{"compound": "Ga2O3", "space_group": "R3m", "method": "PBEsol+D3(BJ)", "remark": "doubtful: it includes the strain energy of another functional's geometry", "formation enthalpy [eV per atom]": -1.9, "expt.": "Ga2O3 (monoclinic, C2/m): formation enthalpy = -1089.1 kJ/mol (298 K)"}
{"compound": "RbCl2", "space_group": "C2/m, #12", "method": "r2SCAN meta-GGA", "formation enthalpy [eV per atom]": -1.5}
{"compound": "SnPb4BaS6", "space_group": "C2/m, #12", "method": "HSE06 hybrid DFT", "formation enthalpy [eV per atom]": -0.8}
{"compound": "Al2Ru", "space_group": "I4/mmm, #139", "method": "GAM", "formation enthalpy [eV per atom]": -0.7}